Computed values

We ran GGA-PBEsol on the Co-Ni-Cu compound CoNi2Cu3 (Pmmm, No. 47) (remark: doubtful: it includes the strain energy of another functional's geometry) and found that its ΔHf is 0.05 eV atom⁻¹.

When Cd3S2Se (C2/m) is calculated with r²SCAN, the average volume per atom is 21.3 Å3/atom.

We ran GGA-PBEsol on the (10-10) surface of Pb5Sb (R32) (6.9 Å film) (remark: doubtful) and found that its density of states N(E) averaged over approximately EF ± 0.2 eV is 0.359 states/eV per atom.

When the Fe_Ga defect (site 1 of 4) in indium gallium aluminum phosphide InGa4AlP6 (P3m1, No. 156) (1-in-12 replacement) is calculated with GGA-PBEsol (remark: doubtful: the moment doesn't fit the electron count, so bands are partly filled on this k-mesh), the cell spin magnetic moment is 4 Bohr magnetons and the largest atomic spin magnetic moment is 2.851 Bohr magnetons.

We ran GGA-PBE on a neutral O vacancy in cubic perovskite SrCrO3 (Pm-3m) (40-atom cell, from the pure elements) and found that its E_form is 3.03 eV.

When a monoclinic zinc tungstate(001) slab (10.0 Å slab) is calculated with GGA-PBE, the surface energy σ is 0.77 J m-2.

When the neutral V_Hf defect (site 3 of 3) in hafnium niobium carbide Hf5NbC6 (P-3m1, No. 164) (48-atom supercell, elemental reference states) is calculated with r²SCAN+rVV10, the E_form is 8.65 eV.

We ran PET-OMAD-S (machine-learned potential) on the Ag-Cu-Al compound Ag2Cu2Al (I4mm, No. 107) and found that its ΔHf is -0.05 eV atom⁻¹.